Calculated properties

HSE06-D3(BJ)//r²SCAN+rVV10 gives a full inhibitor layer of phenylphosphonic acid (bound by PhPO3H2 + OH* → PC6H5O3* + H* + H2O) on a-HfO<sub>2</sub> with an OH site density of 6.7 sites/nm² (1.19 nm² surface unit cell, packing density 3.3 molecules/nm²) (remark: r2SCAN+rVV10 missed its lab check on layers' densities and losses; one patch of a glass that a learned potential made; the first product reacted further) a mean ΔE<sub>rxn</sub> per molecule of -1.95 eV and a ΔE<sub>r</sub> of re-attaching the weakest-held molecule of -1.20 eV.
rev-vdW-DF2//r²SCAN+rVV10 gives a full inhibitor layer of benzoic acid (bound by PhCOOH → C7H5O2* + ½ H2) on clean (110) surface of tungsten (1.48 nm² surface unit cell, packing density 2.0 molecules/nm²) (remark: r2SCAN+rVV10 missed its lab check on layers' densities and losses) a mean ΔE<sub>rxn</sub> per molecule of -4.13 eV and a ΔE<sub>r</sub> of re-attaching the weakest-held molecule of -4.27 eV.